near-interface Ga_Hf in an a-HfO2/a-InGaZn4O7 stack, 0.4 Å into the amorphous HfO2 from interface 2, at a site bonded to 7 O, Fermi level at the VBM of amorphous InGaZn4O7, against α-Ga and hcp Hf | r²SCAN (remark: one site in one model; not checked against measurements) | E^f (q = +1): 6.66 eV | E^f (q = 0): 7.51 eV | E^f (q = -1): 7.88 eV
Ti(CH3)Cp adsorbed on Si/Ti-terminated Ti5Si3(0001) | rev-vdW-DF2 (remark: this method missed its lab check; the program warned about an electronic state) | formation energy w.r.t. Ti(s) + CH4(g) + H2(g): 3.27 eV